Relaxed structures from a DFT study of Co on Zn's site in MgZnO2 (Pmc21)

They can include metastable forms and reference structures, such as a clean host or a free molecule. Learned potentials proposed many of the starting structures, and made any amorphous part.

A periodic cell (CoMg16O32Zn15, charge +1, atomic moments summing to 3.8 μB), relaxed in r2SCAN with forces of up to 0.11 eV/Å left:
64
Lattice="-6.5291 5.614 5.1527 -6.5291 5.614 -5.1527 -6.5291 -5.614 5.1527" pbc="T T T"
Mg -6.528 4.65 -2.579
O -8.159 3.76 -1.992
O -4.899 3.763 -1.987
O -9.789 6.522 -1.969
Mg -9.779 0.942 -0.015
Mg -6.526 0.962 -0.002
Mg -3.27 0.961 -0.001
Zn -11.428 3.745 0.003
Zn -8.165 3.749 -0.003
Zn -4.899 3.747 0.004
Mg -13.054 6.562 0.008
Mg -9.801 6.561 0.008
Zn -11.428 9.358 -0.005
O -8.168 1.862 0.585
O -4.898 1.867 0.593
O -13.049 4.681 0.613
O -9.806 4.68 0.613
O -6.536 4.708 0.588
O -11.428 7.479 0.588
O -13.057 10.317 0.61
O -11.426 1.83 0.697
Mg -9.799 -0.967 2.572
Mg -6.527 -0.962 2.574
Mg -3.27 -0.962 2.574
Co -11.427 1.839 2.596
Zn -14.744 1.898 2.559
Zn -8.111 1.897 2.559
Zn -4.898 1.87 2.579
Mg -13.064 4.658 2.579
Mg -9.793 4.657 2.58
Mg -6.528 4.663 2.568
Zn -14.684 7.484 2.574
Zn -11.428 7.488 2.576
O -13.008 0.989 3.134
O -9.847 0.985 3.13
O -8.167 -1.854 3.16
O -4.898 -1.879 3.179
O -6.535 0.909 3.184
O -11.43 3.643 3.16
O -14.692 3.757 3.166
O -8.165 3.756 3.165
O -4.898 3.754 3.159
O -16.327 6.54 3.175
O -13.053 6.523 3.178
O -9.802 6.523 3.178
Mg -6.546 -4.671 5.139
Zn -8.161 -1.865 5.149
Mg -13.064 0.962 5.165
Mg -9.791 0.962 5.162
Zn -14.698 3.747 5.158
Zn -8.156 3.748 5.157
Zn -11.427 3.756 5.195
O -8.158 -3.751 5.738
O -9.791 -0.906 5.739
O -14.694 1.86 5.732
O -11.428 1.863 5.718
O -8.162 1.86 5.731
O -13.057 4.697 5.748
O -9.797 4.696 5.748
O -16.327 4.703 5.762
Mg -9.798 -0.951 7.719
Zn -14.7 1.869 7.728
Zn -11.427 1.863 7.713
O -13.056 0.926 8.329

A periodic cell (CoMg16O32Zn15, charge +3), relaxed in r2SCAN with forces of up to 0.20 eV/Å left:
64
Lattice="-6.5291 5.614 5.1527 -6.5291 5.614 -5.1527 -6.5291 -5.614 5.1527" pbc="T T T"
Mg -9.792 4.645 -2.554
Mg -6.513 4.565 -2.615
O -8.152 3.757 -1.984
O -4.897 3.752 -1.945
O -9.786 6.519 -1.947
Mg -6.512 0.941 -0.005
Mg -3.281 0.942 -0.005
Zn -8.138 3.747 -0.004
Zn -4.897 3.734 0.047
Mg -13.051 6.578 0.036
Mg -9.8 6.578 0.035
Zn -11.426 9.341 -0.018
Mg -13.076 0.954 0.144
Mg -9.776 0.954 0.144
Zn -11.426 3.757 0.105
O -8.128 1.871 0.597
O -4.896 1.851 0.613
O -13.073 4.683 0.589
O -9.779 4.683 0.59
O -6.526 4.723 0.621
O -11.425 7.482 0.612
O -13.057 10.292 0.598
O -11.426 1.861 0.952
Mg -9.809 -1.049 2.538
Zn -14.817 1.931 2.539
Zn -8.034 1.931 2.539
Mg -13.117 4.662 2.536
Mg -9.734 4.662 2.537
Mg -6.53 -0.969 2.598
Zn -4.896 1.866 2.587
Mg -16.331 4.679 2.609
Mg -6.52 4.679 2.608
Zn -14.682 7.478 2.605
Zn -11.425 7.479 2.593
Co -11.426 1.841 2.866
O -12.995 1.001 3.007
O -9.855 1.003 3.006
O -11.425 3.609 3.021
O -8.169 -1.857 3.168
O -4.897 -1.87 3.227
O -6.535 0.905 3.205
O -14.693 3.744 3.189
O -8.157 3.744 3.189
O -4.896 3.744 3.161
O -13.051 6.499 3.178
O -9.8 6.5 3.178
O -16.328 6.55 3.274
O -11.426 1.844 4.836
Zn -8.185 -1.866 5.148
Mg -13.124 0.921 5.096
Mg -9.728 0.921 5.096
Zn -14.691 3.735 5.176
Zn -8.161 3.735 5.176
Zn -11.426 3.791 5.154
O -8.194 -3.743 5.749
O -9.798 -0.89 5.774
O -14.672 1.852 5.763
O -8.18 1.852 5.763
O -16.324 4.678 5.751
O -13.034 4.667 5.761
O -9.818 4.668 5.761
Zn -14.698 1.864 7.758
Zn -11.425 1.865 8.118
O -13.052 0.936 8.427

A periodic cell (CoMg16O32Zn15, charge -1), relaxed in r2SCAN with forces of up to 0.14 eV/Å left:
64
Lattice="-6.5291 5.614 5.1527 -6.5291 5.614 -5.1527 -6.5291 -5.614 5.1527" pbc="T T T"
Mg -6.541 4.649 -2.557
O -8.193 3.733 -2.001
O -4.929 3.676 -1.982
O -9.861 6.544 -1.991
Mg -6.52 0.922 -0.025
Mg -3.276 0.928 -0.017
Mg -9.808 0.998 0.04
Zn -4.918 3.736 0.009
Zn -11.438 3.787 0.02
Zn -8.155 3.758 -0.008
Mg -9.797 6.598 -0.025
Zn -11.447 9.358 0.006
Mg -13.042 0.986 0.144
O -8.12 1.861 0.518
O -4.906 1.843 0.565
O -13.111 4.72 0.555
O -9.783 4.738 0.557
O -6.526 4.717 0.628
O -11.451 7.467 0.573
O -13.061 10.302 0.626
O -11.419 1.947 0.679
Zn -8.283 1.936 2.529
Co -10.865 2.011 2.525
Mg -13.107 4.616 2.521
Mg -9.783 4.594 2.527
Mg -9.832 -1.046 2.567
Mg -6.569 -0.939 2.578
Mg -3.288 -0.946 2.574
Zn -14.7 1.851 2.589
Zn -4.959 1.869 2.557
Mg -16.348 4.651 2.622
Mg -6.512 4.708 2.604
Zn -11.442 7.414 2.566
Zn -14.708 7.464 2.607
O -8.178 -1.908 3.148
O -6.611 0.952 3.141
O -11.473 3.767 3.083
O -4.928 -1.83 3.177
O -13.186 0.851 3.177
O -14.725 3.748 3.177
O -4.916 3.744 3.176
O -8.114 3.811 3.202
O -16.36 6.532 3.208
O -13.079 6.48 3.159
O -9.799 6.482 3.162
O -9.755 0.729 3.295
Zn -8.202 -1.886 5.136
Mg -13.06 0.965 5.086
Mg -6.574 0.979 5.113
Zn -11.45 3.706 5.076
Mg -9.819 0.913 5.232
Zn -14.695 3.744 5.159
Zn -8.171 3.749 5.17
O -8.203 -3.754 5.737
O -9.834 4.673 5.748
O -9.817 -0.955 5.812
O -14.691 1.864 5.758
O -11.445 1.859 5.773
O -8.192 1.86 5.766
O -16.339 4.706 5.751
O -13.054 4.675 5.754
Zn -14.673 1.814 7.748
Zn -11.456 1.901 7.759
O -13.038 0.938 8.44

A periodic cell (CoMg16O32Zn15, charge -1, atomic moments summing to 2.4 μB), relaxed in r2SCAN with forces of up to 0.13 eV/Å left:
64
Lattice="-6.5291 5.614 5.1527 -6.5291 5.614 -5.1527 -6.5291 -5.614 5.1527" pbc="T T T"
Mg -6.53 4.652 -2.581
O -4.899 3.749 -1.995
O -8.162 3.752 -1.996
O -9.795 6.525 -1.97
Mg -13.056 0.963 0.014
Mg -9.8 0.964 0.01
Mg -6.532 0.957 -0.003
Mg -3.265 0.958 -0.004
Zn -11.427 3.745 0.006
Zn -8.16 3.753 -0.003
Zn -4.898 3.752 -0.001
Mg -9.794 6.574 0
Zn -11.428 9.364 -0.006
O -11.427 1.866 0.612
O -8.162 1.865 0.582
O -4.899 1.862 0.58
O -13.062 4.705 0.602
O -9.794 4.706 0.603
O -6.529 4.71 0.606
O -11.428 7.478 0.582
O -13.06 10.318 0.603
Mg -9.797 -0.962 2.572
Mg -6.53 -0.958 2.578
Mg -3.267 -0.958 2.577
Zn -14.69 1.862 2.575
Co -11.422 1.856 2.604
Zn -8.165 1.862 2.574
Zn -4.899 1.863 2.573
Mg -16.323 4.658 2.58
Mg -13.06 4.653 2.57
Mg -9.795 4.653 2.571
Mg -6.531 4.66 2.578
Zn -14.695 7.476 2.577
Zn -11.427 7.473 2.576
O -8.164 -1.862 3.156
O -4.898 -1.861 3.162
O -13.055 0.909 3.172
O -9.799 0.908 3.178
O -6.532 0.911 3.183
O -11.427 3.744 3.152
O -14.691 3.75 3.159
O -8.163 3.75 3.158
O -4.899 3.751 3.155
O -16.327 6.525 3.189
O -13.061 6.52 3.18
O -9.793 6.52 3.18
Zn -8.167 -1.861 5.149
Mg -13.057 0.962 5.144
Mg -9.798 0.962 5.149
Zn -11.428 3.752 5.144
Mg -6.532 0.96 5.154
Zn -14.691 3.752 5.152
Zn -8.165 3.752 5.151
O -8.166 -3.748 5.736
O -14.689 1.864 5.733
O -11.428 1.865 5.735
O -8.165 1.864 5.735
O -9.797 -0.905 5.761
O -16.325 4.706 5.756
O -13.059 4.706 5.76
O -9.797 4.705 5.76
Zn -14.688 1.861 7.729
Zn -11.429 1.865 7.73
O -13.058 0.911 8.345

A periodic cell (CoMg16O32Zn15, atomic moments summing to 2.9 μB), relaxed in r2SCAN:
64
Lattice="-6.5291 5.614 5.1527 -6.5291 5.614 -5.1527 -6.5291 -5.614 5.1527" pbc="T T T"
Mg -6.535 4.651 -2.577
O -8.168 3.75 -1.988
O -4.898 3.753 -1.99
O -9.797 6.53 -1.972
Mg -9.794 0.956 0.002
Mg -6.532 0.957 -0.003
Mg -3.266 0.957 -0.002
Zn -11.428 3.744 0.002
Zn -8.162 3.747 0.001
Zn -4.898 3.747 0.001
Mg -9.795 6.57 0.001
Zn -11.428 9.361 -0.004
O -11.428 1.86 0.583
O -8.162 1.864 0.587
O -4.899 1.863 0.585
O -13.06 4.697 0.602
O -9.796 4.697 0.602
O -6.53 4.7 0.603
O -11.428 7.478 0.585
O -13.059 10.31 0.604
Mg -9.791 -0.963 2.575
Mg -6.529 -0.955 2.576
Mg -3.269 -0.956 2.576
Zn -14.695 1.867 2.578
Co -11.427 1.868 2.579
Zn -8.16 1.867 2.578
Zn -4.898 1.867 2.575
Mg -13.063 4.661 2.575
Mg -9.792 4.661 2.574
Mg -6.532 4.661 2.577
Zn -14.694 7.481 2.578
Zn -11.427 7.483 2.575
O -8.159 -1.865 3.164
O -4.899 -1.865 3.163
O -13.064 0.912 3.176
O -9.79 0.912 3.176
O -6.529 0.917 3.18
O -14.693 3.751 3.164
O -11.427 3.759 3.163
O -8.162 3.752 3.164
O -4.899 3.752 3.16
O -16.327 6.533 3.181
O -13.058 6.533 3.178
O -9.796 6.533 3.178
Mg -13.063 0.957 5.149
Mg -9.792 0.957 5.149
Mg -6.533 -4.658 5.155
Zn -8.163 -1.867 5.154
Mg -6.531 0.956 5.154
Zn -14.692 3.748 5.154
Zn -8.163 3.748 5.154
Zn -11.428 3.752 5.153
O -8.165 -3.75 5.74
O -14.692 1.864 5.74
O -11.427 1.862 5.731
O -8.163 1.864 5.74
O -9.796 -0.914 5.756
O -16.326 4.697 5.756
O -13.06 4.7 5.756
O -9.795 4.699 5.756
Mg -9.794 -0.954 7.73
Zn -14.69 1.866 7.73
Zn -11.427 1.867 7.723
O -13.057 0.919 8.334

A periodic cell (CoMg16O32Zn15, charge +2, atomic moments summing to 4.8 μB), relaxed in r2SCAN:
64
Lattice="-6.5291 5.614 5.1527 -6.5291 5.614 -5.1527 -6.5291 -5.614 5.1527" pbc="T T T"
Mg -6.524 4.617 -2.588
O -8.161 3.76 -1.993
O -4.898 3.761 -1.979
O -9.775 6.516 -1.967
Mg -9.766 0.938 -0.022
Mg -6.524 0.968 -0.003
Mg -3.272 0.967 -0.002
Zn -8.164 3.746 -0.007
Zn -4.899 3.74 0.009
Zn -11.43 3.809 -0.032
Mg -13.053 6.565 0.012
Mg -9.802 6.563 0.012
Zn -11.428 9.354 -0.008
O -8.174 1.861 0.597
O -4.898 1.865 0.604
O -13.049 4.675 0.621
O -9.809 4.673 0.62
O -6.538 4.706 0.582
O -11.427 7.479 0.589
O -13.054 10.325 0.611
O -11.428 1.869 0.745
Mg -9.802 -0.996 2.564
Mg -6.533 -0.964 2.562
Mg -3.264 -0.965 2.562
Zn -14.76 1.906 2.556
Co -11.427 1.859 2.576
Zn -8.093 1.906 2.553
Zn -4.897 1.865 2.586
Mg -13.091 4.67 2.582
Mg -9.764 4.67 2.581
Mg -6.523 4.659 2.566
Zn -14.685 7.483 2.574
Zn -11.427 7.486 2.574
O -12.936 1 3.126
O -9.918 1.001 3.126
O -11.427 3.595 3.127
O -8.165 -1.854 3.16
O -4.899 -1.881 3.167
O -6.549 0.902 3.185
O -14.693 3.745 3.172
O -8.162 3.745 3.17
O -4.898 3.747 3.161
O -16.332 6.541 3.176
O -13.053 6.525 3.179
O -9.802 6.524 3.179
Mg -6.561 -4.676 5.131
Zn -8.163 -1.867 5.146
Mg -13.065 0.961 5.199
Mg -9.791 0.962 5.198
Zn -14.706 3.745 5.163
Zn -8.148 3.745 5.161
Zn -11.427 3.757 5.225
O -9.788 -0.908 5.733
O -14.694 1.861 5.731
O -11.429 1.87 5.708
O -8.162 1.861 5.73
O -13.053 4.693 5.73
O -9.801 4.692 5.73
O -8.152 -3.753 5.751
O -16.331 4.712 5.763
Mg -9.802 -0.954 7.717
Zn -14.699 1.87 7.728
Zn -11.428 1.859 7.707
O -13.052 0.927 8.329

A periodic cell (CoMg40O80Zn39, charge +1, atomic moments summing to 3.8 μB), relaxed in r2SCAN:
160
Lattice="13.0582 0 0 6.5291 5.614 -10.3053 6.5291 11.228 5.1527" pbc="T T T"
Mg 6.528 4.64 -7.726
Mg 9.794 4.637 -7.727
Mg 13.06 4.652 -7.729
Mg 16.319 4.653 -7.729
Co 8.162 7.447 -7.69
Zn 11.474 7.512 -7.738
Zn 14.686 7.488 -7.724
Zn 17.901 7.512 -7.741
Mg 9.799 10.273 -7.72
Mg 13.061 10.282 -7.724
Mg 16.316 10.282 -7.724
Mg 19.577 10.273 -7.721
O 6.584 6.597 -7.159
O 9.736 6.592 -7.163
O 13.049 6.526 -7.117
O 16.326 6.527 -7.118
O 21.216 9.261 -7.146
O 11.422 9.368 -7.133
O 14.688 9.366 -7.135
O 17.955 9.367 -7.134
O 13.055 12.149 -7.117
O 16.32 12.149 -7.118
O 19.593 12.131 -7.118
O 22.841 12.131 -7.118
Zn 14.688 3.742 -5.156
Zn 14.688 14.97 -5.153
Zn 4.881 3.738 -5.14
Zn 8.159 3.736 -5.136
Zn 11.437 3.738 -5.14
Mg 6.52 6.569 -5.122
Mg 9.798 6.569 -5.123
Mg 13.062 6.564 -5.141
Mg 16.315 6.564 -5.141
Zn 8.159 9.362 -5.103
Zn 11.435 9.363 -5.136
Zn 14.686 9.359 -5.142
Zn 17.938 9.363 -5.137
Mg 13.059 12.191 -5.145
Mg 16.32 12.191 -5.144
Mg 19.587 12.191 -5.144
Mg 22.852 12.192 -5.144
Zn 17.954 14.971 -5.148
Zn 21.217 14.971 -5.147
Zn 24.479 14.973 -5.149
O 6.522 4.7 -4.563
O 9.796 4.701 -4.563
O 8.16 7.469 -4.584
O 11.424 7.473 -4.576
O 14.688 7.475 -4.561
O 17.953 7.474 -4.575
O 9.789 10.308 -4.557
O 19.587 10.306 -4.558
O 11.426 13.095 -4.554
O 14.69 13.098 -4.55
O 17.955 13.094 -4.554
O 21.219 13.091 -4.557
O 13.064 4.693 -4.539
O 16.313 4.694 -4.539
O 13.057 10.317 -4.542
O 16.317 10.317 -4.542
O 13.059 15.931 -4.531
O 16.319 15.931 -4.532
O 19.584 15.926 -4.545
O 22.851 15.927 -4.545
Zn 4.901 1.865 -2.57
Zn 8.165 1.866 -2.566
Zn 11.431 1.864 -2.57
Zn 14.695 1.857 -2.598
Mg 13.061 4.649 -2.569
Mg 16.318 4.65 -2.569
Mg 6.527 4.653 -2.58
Mg 9.794 4.654 -2.58
Zn 8.156 7.483 -2.57
Zn 11.43 7.485 -2.573
Zn 14.685 7.488 -2.569
Zn 17.943 7.485 -2.573
Mg 9.799 10.272 -2.572
Mg 13.061 10.277 -2.566
Mg 16.319 10.277 -2.566
Mg 19.582 10.272 -2.573
Zn 11.436 13.101 -2.563
Zn 14.696 13.098 -2.56
Zn 17.959 13.1 -2.563
Zn 21.226 13.095 -2.567
O 4.895 3.748 -1.984
O 11.426 3.748 -1.986
O 14.69 3.727 -1.962
O 8.161 3.753 -1.989
O 6.524 6.529 -1.986
O 9.791 6.53 -1.987
O 13.056 6.521 -1.971
O 16.317 6.523 -1.971
O 8.162 9.365 -2
O 11.428 9.364 -1.989
O 14.69 9.366 -1.982
O 17.952 9.364 -1.989
O 9.803 12.146 -1.976
O 19.589 12.145 -1.977
O 13.064 12.151 -1.962
O 16.327 12.151 -1.962
O 11.428 14.996 -1.979
O 14.689 14.997 -1.977
O 17.952 14.995 -1.978
O 21.219 14.982 -1.989
Mg 3.279 0.941 -0.003
Mg 13.049 0.941 -0.001
Mg 6.533 0.953 -0.001
Mg 9.792 0.953 -0.001
Zn 8.164 3.746 0.003
Zn 4.906 3.751 0
Zn 11.42 3.75 -0.003
Zn 14.693 3.754 0.008
Mg 6.528 6.571 -0.006
Mg 9.796 6.572 -0.005
Mg 13.059 6.564 0.004
Mg 16.322 6.565 0.004
Zn 8.167 9.359 0
Zn 11.432 9.354 0.007
Zn 14.694 9.355 0.01
Zn 17.956 9.354 0.007
Mg 9.798 12.179 -0.005
Mg 13.061 12.18 0.011
Mg 16.327 12.181 0.011
Mg 19.589 12.178 -0.005
O 4.892 1.86 0.596
O 8.162 1.86 0.594
O 11.434 1.86 0.593
O 3.259 4.681 0.62
O 6.529 4.697 0.607
O 9.797 4.697 0.606
O 13.067 4.679 0.618
O 8.162 7.474 0.582
O 11.43 7.468 0.592
O 14.69 7.467 0.593
O 17.952 7.469 0.59
O 9.797 10.309 0.603
O 13.061 10.307 0.608
O 16.326 10.308 0.608
O 19.591 10.309 0.602
O 11.425 13.087 0.595
O 14.693 13.089 0.596
O 17.963 13.087 0.595
O 21.222 13.086 0.579
O 1.636 1.842 0.71
Zn 4.892 7.481 2.58
Zn 8.157 7.485 2.574
Zn 11.427 7.48 2.582
Zn 14.687 7.488 2.581
Mg 6.53 10.266 2.574
Mg 9.793 10.265 2.575
Mg 13.057 10.268 2.58
Mg 16.323 10.268 2.58
O 8.161 9.367 3.17
O 11.425 9.363 3.171
O 14.69 9.365 3.17
O 17.956 9.364 3.17
O 9.787 12.144 3.192
O 13.059 12.142 3.184
O 16.328 12.143 3.183
O 19.601 12.144 3.194

A periodic cell (CoMg40O80Zn39, atomic moments summing to 2.9 μB), relaxed in r2SCAN:
160
Lattice="13.0582 0 0 6.5291 5.614 -10.3053 6.5291 11.228 5.1527" pbc="T T T"
Mg 6.53 4.655 -7.729
Mg 9.793 4.655 -7.729
Mg 13.058 4.658 -7.728
Mg 16.322 4.658 -7.729
Co 8.161 7.477 -7.724
Zn 11.416 7.484 -7.729
Zn 14.687 7.485 -7.729
Zn 17.96 7.483 -7.728
Mg 9.792 10.271 -7.727
Mg 13.059 10.272 -7.728
Mg 16.32 10.272 -7.728
Mg 19.587 10.27 -7.727
O 6.528 6.527 -7.128
O 9.793 6.527 -7.127
O 13.054 6.533 -7.129
O 16.322 6.533 -7.128
O 11.426 9.368 -7.138
O 14.69 9.366 -7.137
O 17.953 9.367 -7.138
O 21.219 9.363 -7.146
O 13.055 12.144 -7.124
O 16.319 12.144 -7.124
O 19.583 12.143 -7.125
O 22.849 12.144 -7.125
Zn 4.894 3.746 -5.153
Zn 8.161 3.746 -5.153
Zn 11.427 3.746 -5.153
Zn 14.69 3.745 -5.152
Mg 6.526 6.567 -5.157
Mg 9.794 6.568 -5.156
Mg 13.058 6.569 -5.156
Mg 16.32 6.569 -5.155
Zn 8.158 9.357 -5.158
Mg 13.057 12.183 -5.15
Mg 19.587 12.183 -5.151
Mg 22.851 12.184 -5.15
Zn 14.685 14.971 -5.151
Zn 17.951 14.97 -5.151
Zn 21.214 14.97 -5.151
Zn 24.477 14.97 -5.151
Zn 11.421 9.359 -5.146
Zn 14.686 9.358 -5.146
Zn 17.951 9.359 -5.146
Mg 16.322 12.183 -5.15
O 8.159 7.472 -4.573
O 11.425 7.474 -4.569
O 14.689 7.475 -4.569
O 17.953 7.474 -4.569
O 11.425 13.088 -4.561
O 14.69 13.088 -4.561
O 17.955 13.088 -4.561
O 21.219 13.088 -4.56
O 6.528 4.696 -4.55
O 9.794 4.696 -4.549
O 13.058 4.697 -4.549
O 16.321 4.697 -4.549
O 9.789 10.31 -4.547
O 13.055 10.31 -4.546
O 16.319 10.311 -4.547
O 19.586 10.31 -4.547
O 13.052 15.922 -4.549
O 16.32 15.922 -4.549
O 19.583 15.923 -4.549
O 22.847 15.923 -4.549
Zn 4.902 1.87 -2.57
Zn 8.166 1.871 -2.571
Zn 11.432 1.87 -2.569
Zn 14.695 1.87 -2.566
Mg 6.529 4.658 -2.576
Mg 9.793 4.659 -2.576
Mg 13.058 4.658 -2.575
Mg 16.322 4.659 -2.576
Zn 8.155 7.485 -2.581
Zn 11.42 7.486 -2.58
Zn 14.685 7.486 -2.581
Zn 17.95 7.486 -2.58
Mg 9.793 10.271 -2.574
Mg 13.058 10.271 -2.574
Mg 16.322 10.271 -2.574
Mg 19.587 10.271 -2.574
Zn 11.431 13.094 -2.569
Zn 14.696 13.092 -2.57
Zn 17.962 13.094 -2.569
Zn 21.225 13.095 -2.568
O 4.897 3.754 -1.989
O 8.161 3.754 -1.988
O 11.425 3.754 -1.989
O 14.691 3.754 -1.986
O 6.524 6.532 -1.976
O 9.789 6.533 -1.976
O 13.053 6.533 -1.977
O 16.318 6.533 -1.977
O 8.162 9.365 -1.988
O 11.425 9.366 -1.987
O 14.691 9.366 -1.986
O 17.955 9.366 -1.987
O 9.798 12.143 -1.968
O 13.062 12.143 -1.969
O 16.328 12.143 -1.969
O 19.593 12.143 -1.968
O 11.426 14.98 -1.99
O 14.691 14.977 -1.989
O 17.955 14.979 -1.99
O 21.219 14.98 -1.989
Mg 3.263 0.956 0.006
Mg 6.531 0.954 0
Mg 9.793 0.955 0.001
Mg 13.061 0.955 0.006
Zn 4.901 3.747 0.001
Zn 8.166 3.747 0.002
Zn 11.43 3.747 0.001
Zn 14.696 3.742 0.007
Mg 6.53 6.569 -0.003
Mg 9.793 6.569 -0.002
Mg 13.059 6.572 -0.004
Mg 16.323 6.572 -0.003
Zn 8.167 9.356 0.003
Zn 11.431 9.357 0.004
Zn 14.696 9.357 0.004
Zn 17.96 9.357 0.004
Mg 9.796 12.184 0.005
Mg 13.06 12.184 0.004
Mg 16.325 12.184 0.005
Mg 19.59 12.184 0.005
O 1.633 1.862 0.594
O 4.899 1.862 0.585
O 8.162 1.864 0.587
O 11.426 1.862 0.586
O 3.269 4.7 0.605
O 6.533 4.697 0.605
O 9.797 4.697 0.604
O 13.062 4.7 0.605
O 8.162 7.473 0.588
O 11.426 7.473 0.587
O 14.691 7.473 0.588
O 17.957 7.473 0.588
O 9.798 10.309 0.605
O 13.062 10.309 0.605
O 16.328 10.309 0.605
O 19.592 10.309 0.605
O 11.428 13.091 0.591
O 14.693 13.091 0.591
O 17.958 13.091 0.592
O 21.222 13.091 0.593
Zn 4.895 7.482 2.578
Zn 8.157 7.482 2.577
Zn 11.421 7.482 2.577
Zn 14.687 7.482 2.578
Mg 6.529 10.27 2.579
Mg 9.793 10.27 2.579
Mg 13.058 10.27 2.579
Mg 16.322 10.271 2.578
O 8.161 9.364 3.165
O 11.425 9.364 3.164
O 14.69 9.364 3.165
O 17.954 9.364 3.164
O 9.798 12.144 3.184
O 13.063 12.144 3.181
O 16.326 12.145 3.181
O 19.591 12.143 3.184

A periodic cell (CoMg16O32Zn15, charge +2, net moment 5 μB), relaxed in HSE06:
64
Lattice="-6.5291 5.614 5.1527 -6.5291 5.614 -5.1527 -6.5291 -5.614 5.1527" pbc="T T T"
Mg -6.515 4.612 -2.59
O -4.898 3.75 -1.975
O -8.153 3.763 -1.995
O -9.776 6.517 -1.968
Mg -9.753 0.929 -0.018
Mg -6.519 0.96 -0.004
Mg -3.277 0.96 -0.004
Zn -8.159 3.748 -0.012
Zn -4.899 3.735 0.014
Zn -11.428 3.838 -0.037
Mg -13.058 6.566 0.011
Mg -9.797 6.567 0.011
Zn -11.428 9.347 -0.013
O -8.167 1.862 0.593
O -4.899 1.862 0.606
O -13.055 4.678 0.616
O -9.8 4.678 0.615
O -6.536 4.704 0.587
O -11.427 7.475 0.586
O -13.053 10.318 0.61
O -11.428 1.859 0.761
Zn -14.783 1.921 2.544
Zn -8.072 1.921 2.544
Mg -9.811 -1.002 2.562
Mg -6.538 -0.962 2.563
Mg -3.258 -0.961 2.563
Co -11.427 1.861 2.567
Zn -4.899 1.86 2.587
Mg -13.102 4.673 2.573
Mg -9.753 4.674 2.572
Mg -6.518 4.664 2.57
Zn -14.682 7.487 2.574
Zn -11.427 7.482 2.569
O -12.91 1.01 3.125
O -9.945 1.009 3.125
O -11.427 3.578 3.105
O -8.173 -1.851 3.157
O -4.898 -1.874 3.166
O -6.55 0.903 3.185
O -4.898 3.743 3.159
O -14.699 3.751 3.169
O -8.157 3.751 3.169
O -16.329 6.544 3.182
O -13.054 6.522 3.176
O -9.801 6.522 3.176
Mg -6.573 -4.685 5.135
Zn -8.167 -1.866 5.14
Mg -13.06 0.96 5.212
Mg -9.795 0.96 5.212
Zn -14.706 3.744 5.16
Zn -11.428 3.75 5.246
Zn -8.149 3.744 5.16
O -8.159 -3.752 5.746
O -9.79 -0.91 5.739
O -14.69 1.861 5.732
O -11.428 1.868 5.727
O -8.165 1.861 5.732
O -13.054 4.688 5.73
O -9.801 4.688 5.73
O -16.332 4.704 5.763
Mg -9.808 -0.95 7.722
Zn -14.702 1.873 7.727
Zn -11.427 1.862 7.723
O -13.054 0.931 8.334

A periodic cell (CoMg16O32Zn15, charge +1, net moment 4 μB), relaxed in HSE06:
64
Lattice="-6.5291 5.614 5.1527 -6.5291 5.614 -5.1527 -6.5291 -5.614 5.1527" pbc="T T T"
Mg -6.525 4.653 -2.577
O -8.156 3.764 -1.992
O -4.901 3.76 -1.983
O -9.783 6.525 -1.97
Mg -9.775 0.943 -0.011
Mg -6.524 0.957 -0.003
Mg -3.268 0.958 0
Zn -8.163 3.747 -0.004
Zn -4.9 3.742 0.007
Zn -11.424 3.767 -0.006
Mg -13.057 6.565 0.006
Mg -9.798 6.566 0.009
Zn -11.429 9.355 -0.007
O -8.163 1.862 0.586
O -4.897 1.864 0.596
O -13.055 4.683 0.604
O -9.8 4.685 0.612
O -6.535 4.703 0.595
O -11.428 7.478 0.586
O -13.056 10.318 0.611
O -11.412 1.853 0.702
Mg -9.801 -0.981 2.565
Mg -6.531 -0.962 2.571
Mg -3.266 -0.959 2.572
Zn -14.732 1.894 2.56
Co -11.419 1.853 2.595
Zn -8.121 1.895 2.557
Zn -4.898 1.865 2.582
Mg -13.081 4.666 2.571
Mg -9.792 4.659 2.579
Mg -6.531 4.663 2.576
Zn -14.686 7.489 2.573
Zn -11.429 7.488 2.572
O -9.871 0.969 3.123
O -11.448 3.651 3.14
O -8.168 -1.857 3.159
O -4.898 -1.875 3.172
O -6.543 0.91 3.18
O -12.982 0.993 3.155
O -4.901 3.75 3.159
O -14.698 3.753 3.163
O -8.168 3.752 3.166
O -16.327 6.541 3.177
O -13.056 6.528 3.175
O -9.805 6.524 3.178
Zn -8.163 -1.87 5.146
Mg -6.534 -4.666 5.152
Mg -13.063 0.958 5.182
Mg -9.79 0.956 5.166
Zn -14.699 3.744 5.154
Zn -11.428 3.749 5.186
Zn -8.154 3.748 5.157
O -8.155 -3.753 5.741
O -9.791 -0.911 5.74
O -14.692 1.861 5.74
O -11.424 1.861 5.72
O -8.165 1.861 5.731
O -13.056 4.691 5.743
O -9.8 4.691 5.743
O -16.327 4.699 5.756
Mg -9.803 -0.95 7.722
Zn -14.699 1.866 7.733
Zn -11.426 1.865 7.715
O -13.052 0.927 8.337
